Calculated properties

1. HfTiSiGe in Pmma, 2 + 2 superlattice: PBEsol density 8.325 g/cm³, mean distance to the nearest neighbour 2.622 Å, lattice constant a 4.574 Å, lattice constant b 7.535 Å, lattice constant c 7.572 Å, mean distance from Ge to its 12 nearest neighbours 2.879 Å
2. half-Heusler TiNiSn: LDA (remark: doubtful: it includes the strain energy of another functional's geometry) formation energy -0.59 eV per atom
3. ZrS2, isolated sheet, 180°-twisted bilayer with S directly above non-interfacial S: LDA (remark: doubtful) electron affinity 5.61 eV
4. ScTaO4 in Cmmm: PBE bulk modulus 187 GPa
5. SnSSe, isolated sheet, parallel bilayer, Se-on-S stacking: PBEsol+D3 (remark: doubtful) ionization potential 6.25 eV
6. ordered MnAs0.5P0.5 in P21/c, m/n superlattice, m = 2, n = 2: WC density of states within about 0.4 eV of the Fermi level 0.613 states/eV per atom, spin polarisation near the Fermi level -37.41 %, largest spin moment on one atom 1.574 μB
7. CdPbHg2Se4 in P3m1, m/n superlattice, m = 1, n = 1: PBEsol (remark: doubtful: the gap is so narrow that the bands may be inverted) mean electron effective mass 0.08 electron masses
8. InSe, sheet, two layers, turned 180°, Se over Se: PBE+D3(BJ) binding energy of the two layers 0.189 J/m²